Computed values

Ru$_{2}$RhAl$_{3}$(110) surface (P4/mmm), film 8.4 angstroms in thickness / r2SCAN-L / mean density of states in a window of roughly ±0.2 eV centred on E$_{F}$ 0.718 states/eV per atom
Hf$_{2}$CoAl$_{3}$ (P6$_{3}$/mmc), neutral Al$_\text{Hf}$ defect, 36-atom simulation cell / r²SCAN / mean density of states in a window of roughly ±0.4 eV centred on E$_{F}$ 0.549 states/eV per atom / degree of spin polarisation around E$_{F}$ 11.96 % / total spin moment m$_{s}$ of the cell 9.271 μ_B / maximum site-projected spin moment 1.146 μ_B
ordered Hf$_{0.2}$Ti$_{0.8}$C (R-3m), Zr$_\text{Hf}$ defect, 1 in every 4 substituted / r2SCAN+SOC / substitution energy 0.3 eV
AgZn$_{4}$(001) surface (Immm), film 13.6 angstroms in thickness / PET-MAD-S 1.6 (machine-learned potential) / surface formation energy 1.2 J m-2
modified spinel zinc orthosilicate, Ge$_\text{Si}$ defect, 1 in every 4 substituted / r²SCAN / substitution energy 3.4 eV
Co$_{2}$AgCu(11-20) surface (R3m), film 5.2 angstroms in thickness / GGA-PBEsol / mean density of states in a window of roughly ±0.2 eV centred on E$_{F}$ 0.806 states/eV per atom / degree of spin polarisation around E$_{F}$ -53.49 % / maximum site-projected spin moment 1.854 μ_B
RbKTlFeO$_{4}$ (I-4) / HSE (remark: not the ground state) / ΔE$_{f}$ -1.3 eV per atom
Fe13Co2Pt (P4/mmm), Ni substituting for Fe (site 4 of 4), 3.85% Ni / r²SCAN / unit-cell parameter a 5.756 Å / unit-cell parameter c 5.760 Å / doped-site bond distance d$_{avg}$, averaged over the 8 nearest neighbours 2.512 Å / change in average atomic volume 0.176 %
Y2MnIr4Si3 (P-4m2), neutral Y vacancy, 30-atom cell / r²SCAN (remark: not the ground state) / average outward breathing displacement of the defect's nearest neighbours -0.015 Å / largest host-atom relaxation distance 0.151 Å
MoSiC$_{2}$ (R3m) / r²SCAN / unit-cell parameter a 3.118 Å / unit-cell parameter c 32.87 Å
SrCa2Te3 (P-3m1), (11-20) surface, 13.6 Å film / HSE / ionization potential (IP) 4.7 eV
silver(I) permanganate (AgMnO$_{4}$) (P2$_{1}$/c) / r²SCAN / ΔE$_{f}$ -1.0 eV per atom